Computed values

Compound; Symmetry; System; Functional; Result
B2AsP; I-42d; -; HSE06 hybrid DFT; "high-frequency relative permittivity 8.71; refractive index 2.95; optical birefringence 0.005; reflectivity below the band gap 0.244; electronic polarizability αe 8.68 Å³ per formula unit"
Ca3Al2Si2; Immm; -; r2SCAN meta-GGA; "superconducting Tc (mu* = 0.10) 0.00 K; superconducting Tc (mu* = 0.16) 0.00 K"
monoclinic CoV2O10P2; P2_1/c; at 600 kelvin; r²SCAN+U; "third-order anharmonic force in classically sampled thermal configurations as a percent of the harmonic force 19; four-phonon percentage of the total scattering rate of heat-carrying phonons 21; percentage of lattice thermal conductivity from wave-like tunnelling 32"
orthorhombic InBa4SbO8; Cmmm; -; r2SCAN meta-GGA; frequency of the highest polar LO mode 678 cm⁻¹
orthorhombic Th2B2C3; Pnnm; -; r2SCAN meta-GGA; "B–C nearest-neighbor distance 1.49 Å; Th–C nearest-neighbor distance 2.49 Å"
orthorhombic RhLi3H4; Cmcm; -; r2SCAN meta-GGA; "high-frequency relative permittivity 13.6; ε_ionic 6.52; refractive index 3.69; optical birefringence 3.432; reflectivity below the band gap 0.329; electronic polarizability αe 14.1 Å³ per formula unit"
Mg3In2S6; R3; holes; r²SCAN + SOC; "thermopower at 300 K for a doping level of 1e+18 cm⁻³ 618 μV K⁻¹; thermopower at 300 K for a doping level of 1e+19 cm⁻³ 420 μV K⁻¹; thermopower at 300 K for a doping level of 1e+20 cm⁻³ 229 μV K⁻¹; thermopower at 300 K for a doping level of 1e+21 cm⁻³ 78 μV K⁻¹"
hexagonal YSrSi4N7; P6_3mc; negative charge carriers (e⁻); HSE06 + SOC; "thermopower at 300 K for a doping level of 1e+18 cm⁻³ -398 μV K⁻¹; thermopower at 300 K for a doping level of 1e+19 cm⁻³ -209 μV K⁻¹; thermopower at 300 K for a doping level of 1e+20 cm⁻³ -89 μV K⁻¹; thermopower at 300 K for a doping level of 1e+21 cm⁻³ -32 μV K⁻¹"